1. Cu (space group Fm-3m), Bi solute atom at the (111) surface, unreconstructed, with the B step (close-packed, with a triangular microfacet), on the vicinal (332) surface with terraces 11.7 Å wide, one Bi per 7.6 Å of step, with Bi in place of a step-edge Cu atom: PBEsol (remark: converged only to about 0.04 eV) work-function shift Δφ with respect to the clean surface -0.08 eV
2. TiN (space group Fm-3m), adsorbed atomic O on the (100) surface, unreconstructed, with the step along [010], on the vicinal (501) surface with terraces 10.5 Å wide, one O per 8.4 Å of step, with O in the terrace's middle, bonded to 1 Ti of the terrace: PBEsol (remark: converged only to about 0.04 eV) work-function shift Δφ with respect to the clean surface 1.08 eV